| Crystal | System | Method | Remark | Equilibrium charge state for E_F = E_VBM of a-InGa₃Zn₂O₈ [e] | Most stable charge state when E_F lies at the CBM of a-InGa₃Zn₂O₈ [e] |
|---|---|---|---|---|---|
| N replacing O near the interface of an amorphous Al₂O₃ layer on amorphous InGa₃Zn₂O₈ | site with 1 Al, 1 Ga and 1 Zn neighbors in amorphous InGa₃Zn₂O₈, 0.2 Å away from interface 1 | HISS | one site in one model; shallow levels aren't counted; a nearby site is lower; a lower state of another sort isn't counted; includes a wider rearrangement of the stack; a more oxidized form may be more stable; its depth differs with its charge | 5 | -1 |